r²SCAN+rVV10 predicts that a wurtzite-phase Zn0.67Mg0.33O (0001) layer between two grounded Ni-terminated NiAl (001) contacts (8 cation planes thick, ordered alloy with zigzag chains of the rarer cation, CsCl-type NiAl strained to fit the film, abrupt single-domain model, at the interface that the polarization points toward) (remark: not checked against measurements) has a surface density of contacts between the film's Zn and the electrode's Ni of 22.0 per nm², a closest Zn(film)···Ni(electrode) contact of 2.47 Å, a mean separation of film Zn and electrode Ni atoms in contact across the interface of 2.63 Å, a surface density of contacts between the film's Mg and the electrode's Ni of 9.8 per nm², a closest Mg(film)···Ni(electrode) contact of 2.71 Å and a mean separation of film Mg and electrode Ni atoms in contact across the interface of 2.83 Å.